Computed values

At the PET-OMAD-S (machine-learned potential) level, a neutral Ca vacancy (8-fold site) in CaGe2 (P-3m1) (36-atom cell, Ge-rich) shows a defect formation enthalpy ΔH_f of 1.14 eV.

According to DFT-r2SCAN, a Pd-on-Ag substitution in BaAgIn₆ (P4/mmm, no. 123) (1 out of 4) has an electronic density of states near the Fermi level (within about 0.4 eV) of 0.326 states/eV per atom.

At the mBJ level, a Ca-on-Mg substitution in MgAs₂ (I4₁22, no. 98) (1 out of 8) shows a calculated widest band gap in the vicinity of the Fermi level of 1.394 eV and a calculated highest occupied to lowest unoccupied eigenvalue gap of 1.394 eV.

At the DFT-r2SCAN level, Mn₃CrGa₂ (Amm2, no. 38) shows an electronic density of states near the Fermi level (within about 0.4 eV) of 0.833 states/eV per atom and an alloy formation enthalpy from the I4/mmm parent compounds Mn₂Ga and Cr₂Ga of -14.65 meV per atom.

According to DFT-HSE06, CeO (Fm3̄m, no. 225) has an electronic density of states near the Fermi level (within about 0.2 eV) of 0.370 states/eV per atom and an average band velocity magnitude at E_F of 2.785 10⁵ m/s.

According to DFT-PBEsol, the (110) surface of Fe2Ir (C2/m) (5.3 Å film) has an electronic density of states near the Fermi level (within about 0.2 eV) of 1.490 states/eV per atom, a degree of spin polarisation around E_F of -1.03 % and a highest spin magnetic moment among all atomic sites of 2.819 μB.

According to r²SCAN+rVV10, a Mn-on-Mo substitution in cubic perovskite BaMoO₃ (Pm3̄m, no. 221) (1 out of 8) (remark: doubtful) has a ΔE_sub of -0.69 eV.

At the HSE06+D3 level, a two-dimensional (2D) nanosheet of Sn₅S₂Se₈ (C2/m, no. 12) (number of layers: 1) shows an ionisation energy of 6.63 eV.

At the DFT-PBEsol level, a neutral Ni vacancy (next to 2 Au and 6 Sn) in Ni3Au2CuSn6 (P-3m1) (36-atom cell, from the pure elements) shows a defect formation enthalpy ΔH_f of 0.60 eV.

At the r²SCAN+rVV10 level, HfGeO4 (I41/a) shows an enthalpy of formation of -2.90 eV per atom.

According to SevenNet-l3i5 (machine-learned potential), Ru₂IrO₆ (P3̄m1, no. 164) (remark: without LO-TO splitting) has a highest phonon wavenumber at q = 0 (without LO–TO splitting) of 626 1/cm.

According to DFT-PBEsol, a neutral Sb vacancy (site 3 of 4) in FeNiSb₆ (C2/m, no. 12) (relative to the pure elements, supercell of 32 atoms) has a defect formation enthalpy ΔH_f of 2.92 eV.

According to SG4, a P-on-N substitution (next to 3 Ta and 3 Ti) in Ti₂TaW₂N₅ (P3m1, no. 156) (1 out of 20) (remark: doubtful: it includes the strain energy of another functional's geometry) has a ΔE_sub of 3.27 eV.

At the DFT (LDA) level, the (101̄0) surface plane of Ba₂Rh (P3̄m1, no. 164) (15.4 Å thick layer) shows a surface energy per unit area of 0.75 J m⁻².

At the HISS level, neutral antisite Au on the Ni sublattice (next to 2 Au, 4 Ni and 6 Zn) in Ni₆AuZn₅ (P2/m, no. 10) (cell size N_atoms = 24) shows an electronic density of states near the Fermi level (within about 0.4 eV) of 0.211 states/eV per atom.

At the AM05 level, the (010) surface plane of Cs₂K₂OsO₄ (C2/m, no. 12) (12.8 Å thick layer) (remark: doubtful: it includes the strain energy of another functional's geometry) shows a surface energy per unit area of 0.43 J m⁻².